DFT (PBEsol) gives NbPSbW (space group Imm2) a lowest optical phonon at the zone centre (negative if imaginary) of 127.5 cm⁻¹, an electron-phonon coupling constant λ of 0.340 and an electrons' mean free path at 300 K of 7.124 nm.